DFT results

| compound | symmetry | case | functional | computed band gap [eV] |
|---|---|---|---|---|
| Co2PtNiAl4 | P4/mmm | - | revPBE | 0.00 |
| HfZr3O8 | P-42m | under biaxial strain of -1% in the (110) plane | HSE06 | 5.77 |